Cs2AgInCl6 (space group I4/mmm), Te substituting for Cl, 1 in 18 by r²SCAN → substitution energy 3.26 eV
Mg2PN3 (space group Cmc21), Fe substituting for P, 1 in 6 by TM (remark: doubtful: it includes the strain energy of another functional's geometry) → substitution energy 4.72 eV
Ni₉Sc₂V (space group P4/mmm), W at the vanadium position (W_V), 1 in 4 by GGA-PBEsol → substitution energy 0.39 eV
Al₄C₆Hf₂Nb (space group R3̄m), W at the Hf position (W_Hf), 1 in 8 by r²SCAN (remark: doubtful) → substitution energy 2.89 eV
CoNiSnZr (space group F4̄3m), Fe at the Co position (Fe_Co), 1 in 8 by r2SCAN+rVV10 (remark: doubtful: the cells may be in different spin or electronic states, so their differences needn't come from the stated change) → substitution energy -1.81 eV
WCrFeAl (space group F-43m), Ga substituting for Al, 1 in 8 by r2SCAN+rVV10 (remark: doubtful: the cells may be in different spin or electronic states, so their differences needn't come from the stated change) → substitution energy 0.38 eV
NbW3 (space group P42/mmc), Sn substituting for Nb, 1 in 8 by GGA-PBEsol → substitution energy 1.13 eV
PtSi₂V₂ (space group P4/mbm), Mo at the vanadium position (Mo_V), 1 in 12 by rMS-RPBEl (remark: doubtful: it includes the strain energy of another functional's geometry) → substitution energy 0.56 eV
PRuY (space group P6̄2m), Ni at the Ru position (Ni_Ru), 1 in 9 by MACE-MPA-0 (machine-learned potential) → substitution energy 0.24 eV
AgAlHg₂S₄ (space group I4̄2m), Sb at the Hg position (Sb_Hg), 1 in 8 by HSE (remark: doubtful: it includes the strain energy of another functional's geometry) → substitution energy 2.28 eV
GeSi₅W₃ (space group Fmm2), In at the Si position (In_Si) (next to 1 Ge, 4 Si and 5 W), 1 in 15 by GGA-PBEsol → substitution energy 2.30 eV
cubic Hf₃N₄ (space group I4̄3d), Sb at the Hf position (Sb_Hf), 1 in 12 by r²SCAN → substitution energy 7.65 eV